First-principles data

## orthorhombic Y4CoPt3 intermetallic (No. 25)
r2SCAN meta-GGA results
site moments (Co): 1.69 μB

## monoclinic magnesium vanadium fluoride MgVF6 (No. 5)
r2SCAN+U results
site moments (V): 0.79 μB